Mn3NbTe4 [#215] was studied in LDA, where its density of states within about 0.2 eV of the Fermi level equals 1.062 states/eV per atom, its spin polarisation near the Fermi level equals -39.15 % and its largest spin moment on one atom equals 3.512 μB.
Cu3Sr2O5 [#65] (-1.6% uniaxial strain along [100]) was studied in PBEsol+DMFT, where its largest lasting moment of a d shell in the paramagnet equals 0.323 μB, its largest instantaneous moment of a d shell equals 0.903 μB and its mass enhancement of the quasiparticles equals 2.950.
Within LDA, Co2Pd3 [#65] (spins 120° spiral) is found to have a largest spin moment on one atom of 1.538 μB and an energy relative to the parallel start of 237.6 meV per Co atom.
Within PBEsol, Sc3InS6 [Cmc21] is found to have a hole mass (harmonic mean over directions) of 0.609 m_e.
Cu2Pd7 [#12] was studied in PBEsol, where its computed band gap equals 0.00 eV.
Within r²SCAN, NbSi2C3 [#156] (at 6 GPa) is found to have a lattice constant a of 3.126 Å, a lattice constant c of 15.98 Å, a density of 4.546 g/cm³, a mean distance to the nearest neighbour of 1.922 Å, a shortest distance from C to its first shell of neighbours of 1.870 Å and a longest distance from C to its first shell of neighbours of 2.055 Å.
PbSnSeTe [P4mm] (-1.5% uniaxial strain along [001]) was studied in PET-MAD-S 1.6 (machine-learned potential), where its volume equals 31.2 Å³ per atom.
Within HSE06+D3, C8H20AuF6N4P [C2/m] (at 2 GPa) is found to have a computed band gap of 4.67 eV.
LiScTaCoCu2Al3 [Pm] (-1.6% biaxial strain in the (001) plane) was studied in PET-MAD-S 1.6 (machine-learned potential), where its energy relative to the unstrained cell equals 4.253 meV/atom and its mean in-plane stress, positive in tension equals -2.889 GPa.
ordered Nb0.75Ta0.25Ru [#123] was studied in LDA, where its density of states within about 0.2 eV of the Fermi level equals 0.900 states/eV per atom.
Within PET-OMat-S (machine-learned potential), ordered Ta0.25Nb0.75N [#12] is found to have a bulk modulus of 331 GPa.
PbRaLi2Se4 [#121] was studied in r²SCAN, where its hole mass (harmonic mean over directions) equals 0.843 m_e.